Formula & Symmetry & Functional & Density of states within about 0.2 eV of the Fermi level [states/eV per atom] & Mean Fermi velocity [10⁵ m/s] & Drude plasma energy (mean over directions) [eV] & Resistivity times mean free path, ρλ (mean over directions) [10⁻¹⁶ Ω m²] \\
\hline
AuCu & Pmmn, orthorhombic & DFT-PBEsol & 0.268 & 9.839 & 7.705 & 9.181 \\